Simulation summary

Crystal	Symmetry	Case	Functional	Remark	Energy relative to the ferromagnetically initialized state [meV per Fe atom]
FePd	R-3m	spins alternating (10-11) planes	r²SCAN	doubtful: it includes the strain energy of another functional's geometry	209.1
SnFeGe	Ima2	opposite spins on successive (110) layers	PBE	doubtful: it includes the strain energy of another functional's geometry	123.3
FeNbAs2Cl2	P-6m2	spins alternating (10-10) planes	r²SCAN	doubtful: it includes the strain energy of another functional's geometry	-200.1
Pb2FeTaO6	Fm-3m	ISPIN = 1	r²SCAN	-	1442
Fe6GaSb	P-6m2	no spin	PBEsol	doubtful: it includes the strain energy of another functional's geometry	258.2
Pb2FeNbO6	Fm-3m	ISPIN = 1	rSCAN	doubtful: it includes the strain energy of another functional's geometry	662.1
Fe4ZnB4Si	Cmmm	opposite spins on successive (001) layers	PW91	doubtful: it includes the strain energy of another functional's geometry	39.84
Fe2PBr	P4mm	spins alternating (110) planes	LDA	doubtful: it includes the strain energy of another functional's geometry	59.39
ZrFe6Ge6	P6/mmm	ISPIN = 1	PBE	-	188.4
cubic perovskite SrFeO3	-	ISPIN = 1	PBEsol	doubtful: it includes the strain energy of another functional's geometry	928.7
Fe3Se4	C2/m	ISPIN = 1	WC	doubtful: it includes the strain energy of another functional's geometry	5.30
Na2FeO4	Cmcm	no spin	LDA+U	doubtful: it includes the strain energy of another functional's geometry	701.2
FeTa2O6	P42/mnm	no spin	PBEsol+U	doubtful: it includes the strain energy of another functional's geometry	1980
SrFe2P4O14	P-1	spins alternating (001) planes	LDA+U	doubtful: it includes the strain energy of another functional's geometry	-19.58
YHfFe4	F-43m	ISPIN = 1	LDA	doubtful: it includes the strain energy of another functional's geometry	44.63
Sr2Fe2OS2F2	I4/mmm	opposite spins on successive (101) layers	LAK	doubtful: it includes the strain energy of another functional's geometry	34.22
Ba2FeNbO6	P4/mmm	spins alternating (001) planes	r²SCAN	doubtful: it includes the strain energy of another functional's geometry	2.48
BiFeO3	R3c	opposite spins on successive (0001) layers	AM05	doubtful: it includes the strain energy of another functional's geometry	-251.0
Fe2CO	R-3m	ISPIN = 1	r²SCAN	doubtful: it includes the strain energy of another functional's geometry	546.3